Simulation summary

MnCo4Fe4 (I4/mmm) by MEAM (force field) -> softest optical mode frequency at q = 0 (negative if unstable) 148.7 cm⁻¹
TaRu4Al3 (Cmmm) by PET-MAD-S 1.6 (machine-learned potential) -> softest optical mode frequency at q = 0 (negative if unstable) 118.5 cm⁻¹
Mn2CdGa (P4/mmm) by SevenNet-l3i5 (machine-learned potential) -> softest optical mode frequency at q = 0 (negative if unstable) 100.3 cm⁻¹
NbRu2Al3 (P4/mmm) by PET-OMat-S (machine-learned potential) -> softest optical mode frequency at q = 0 (negative if unstable) 115.2 cm⁻¹
TaSSe, nanosheet by PET-OMat-S (machine-learned potential) -> softest optical mode frequency at q = 0 (negative if unstable) 156.5 cm⁻¹
Zr2V3Cu (R-3m) by PET-OMat-S (machine-learned potential) -> softest optical mode frequency at q = 0 (negative if unstable) 142.1 cm⁻¹
ordered Ba0.25Ca0.75Se (Cmmm) by DFT-PBEsol -> softest optical mode frequency at q = 0 (negative if unstable) 67.53 cm⁻¹
FePt4Mn4 (I4/mmm) by PET-OMat-S (machine-learned potential) -> softest optical mode frequency at q = 0 (negative if unstable) 94.94 cm⁻¹
Cs4RbAuO2Te (P4/mmm) by SevenNet-0 (machine-learned potential) -> softest optical mode frequency at q = 0 (negative if unstable) 26.25 cm⁻¹
Ag4Pt4Bi (I4/mmm) by DFT-PBEsol -> softest optical mode frequency at q = 0 (negative if unstable) 71.45 cm⁻¹
Hf3PdCoNiAl3 (P-6) by PET-OMat-S (machine-learned potential) -> softest optical mode frequency at q = 0 (negative if unstable) 93.15 cm⁻¹
Nb8Cu (I4/mmm) by GFN1-xTB (tight binding) -> softest optical mode frequency at q = 0 (negative if unstable) 55.83 cm⁻¹
CuZnS2 (P3m1) by SevenNet-l3i5 (machine-learned potential) -> softest optical mode frequency at q = 0 (negative if unstable) 64.25 cm⁻¹
TiCrN (P4/nmm) by DFT-PBEsol -> softest optical mode frequency at q = 0 (negative if unstable) 191.7 cm⁻¹
Co5PtPdNi3 (Amm2) by PET-OMat-S (machine-learned potential) -> softest optical mode frequency at q = 0 (negative if unstable) 100.2 cm⁻¹
Ag2CuGeSe2Te2 (P1) by PET-MAD-S 1.6 (machine-learned potential) -> softest optical mode frequency at q = 0 (negative if unstable) 14.76 cm⁻¹
EuCa2Sn4 (Immm) by DFT-PBEsol -> softest optical mode frequency at q = 0 (negative if unstable) 29.85 cm⁻¹
C12H16Cl2AuN4O8 (P-1) by r2SCAN+D3(BJ) -> softest optical mode frequency at q = 0 (negative if unstable) 31.91 cm⁻¹
TiPdNiAl (P-6m2) by PET-OMat-S (machine-learned potential) -> softest optical mode frequency at q = 0 (negative if unstable) 77.34 cm⁻¹
Cd2Hg4S3Se3 (P3m1) by Stillinger-Weber (force field) -> softest optical mode frequency at q = 0 (negative if unstable) 27.42 cm⁻¹
MnPdCo3Ni3 (Amm2) by PET-OMat-S (machine-learned potential) -> softest optical mode frequency at q = 0 (negative if unstable) 112.7 cm⁻¹
RhCu4Al5 (C2/m) by DFT-PBEsol -> softest optical mode frequency at q = 0 (negative if unstable) 97.71 cm⁻¹
VMnIrNi (Pmmm) by DFT-r2SCAN (remark: doubtful) -> softest optical mode frequency at q = 0 (negative if unstable) 155.3 cm⁻¹
EuMg5 (F-43m) by MACE-MPA-0 (machine-learned potential) -> softest optical mode frequency at q = 0 (negative if unstable) 90.38 cm⁻¹
SrMg2AlGe (I4mm) by PET-MAD-S 1.6 (machine-learned potential) -> softest optical mode frequency at q = 0 (negative if unstable) 57.86 cm⁻¹
FePbGe (Ima2) by MACE-MPA-0 (machine-learned potential) -> softest optical mode frequency at q = 0 (negative if unstable) 61.32 cm⁻¹
CS2 (Cmce) by HSE06+D3 -> softest optical mode frequency at q = 0 (negative if unstable) 24.68 cm⁻¹
Fe5PtCoNi3 (P4mm) by PET-OMat-S (machine-learned potential) -> softest optical mode frequency at q = 0 (negative if unstable) 58.66 cm⁻¹
Hg3Se2Te (P31m) by Stillinger-Weber (force field) -> softest optical mode frequency at q = 0 (negative if unstable) 42.48 cm⁻¹
Cu5AgP (P4/mmm) by PET-OMat-S (machine-learned potential) -> softest optical mode frequency at q = 0 (negative if unstable) 92.23 cm⁻¹
FeCo4Ga (C2/m) by MACE-MPA-0 (machine-learned potential) -> softest optical mode frequency at q = 0 (negative if unstable) 69.79 cm⁻¹
ordered Hg0.4Cd0.6Se0.8Te0.2 (Imm2) by Stillinger-Weber (force field) -> softest optical mode frequency at q = 0 (negative if unstable) 40.84 cm⁻¹